Formula & Symmetry & Functional & Structural energy difference relative to the P42/nmc form [meV atom⁻¹] \\
\hline
tetragonal ZrSe$_2$ & I4$_1$/amd, #141 & GFN1-xTB (tight binding) & -74.15 \\
monoclinic ZrS$_2$ & P2$_1$/c, #14 & GFN1-xTB (tight binding) & -50.11 \\
ferroelectric orthorhombic HfO$_2$ & - & r2SCAN+D3(BJ) & -26.87 \\
monoclinic HfS$_2$ & P2$_1$/c, #14 & GGA-PBE & -170.4 \\